DFT results

Formula & Space group & Functional & Remark & E$_{form}$ [eV/atom] \\
\hline
Ru$_{4}$GeC$_{3}$ & R3m, no. 160 & SevenNet-l3i5 (machine-learned potential) & - & 0.35 \\
Mo-Ti-Al compound MoTi$_{2}$Al$_{6}$ & C222, no. 21 & DFT (PBEsol) & - & -0.15 \\
ZnCNi$_{3}$ & Pm$\bar{3}$m, no. 221 & DFT-LDA & - & -0.09 \\
TaMo$_{7}$N$_{8}$ (tantalum molybdenum nitride) & P3m1, no. 156 & PET-OMat-S (machine-learned potential) & - & -0.56 \\
LaPd$_{3}$N$_{2}$I$_{2}$ & Cc, no. 9 & DFT (r2SCAN) & - & -0.30 \\
Ni-Fe compound NiFe & R$\bar{3}$m, no. 166 & DFT (r2SCAN) & doubtful: it includes the strain energy of another functional's geometry & 0.16 \\
BaZr$_{3}$O$_{6}$ (barium zirconium oxide) & P4/mmm, no. 123 & MACE-MPA-0 (machine-learned potential) & - & -2.85 \\
MgHgCu$_{3}$S$_{5}$ (magnesium mercury copper sulfide) & R3m, no. 160 & PET-OMat-S (machine-learned potential) & - & -0.36 \\
Na$_{2}$CoF$_{5}$ (sodium cobalt fluoride) & C2/c, no. 15 & PBE+U & - & -2.66 \\
In$_{2}$GaAlN$_{4}$ (indium gallium aluminum nitride) & P3m1, no. 156 & DFT (PBE) & - & -0.29 \\
Ge$_{3}$SiC & R3m, no. 160 & r²SCAN+rVV10 & doubtful: it includes the strain energy of another functional's geometry & 0.47 \\
Ga$_{4}$Sb$_{2}$AsP & P$\bar{4}$2m, no. 111 & DFT-LDA & doubtful: it includes the strain energy of another functional's geometry & -0.17 \\